## InGaZnO4 with an amorphous structure, In atom (with a share of the trapped electrons; neighbours O at 2.04, 2.19 and 2.22 Å; nearest metal Ga at 2.63 Å; 2.53 Å from the defect) at an O vacancy holding one H (charge -1; as H on metal; the missing O was bonded to 1 In and 3 Ga; nearest metals Ga at 2.0 Å, Ga at 2.2 Å, Ga at 2.5 Å, In at 2.5 Å and In at 2.9 Å)
LAK on r2SCAN geometries results
remark: such values missed their lab check, which had only other elements; a learned potential made the glass; metals trap two of the electrons, and in HSE06 such forms are almost never as stable as charge +1
¹¹⁵In quadrupole coupling C_Q (eQV_zz/h): -349 MHz
asymmetry parameter of the nuclear quadrupole interaction: 0.47